First-principles data

At the DFT-r2SCAN level, the (211) surface of Co4Be3Al (space group Im-3m) (no spin) shows a surface formation energy of 3.04 J/m^2.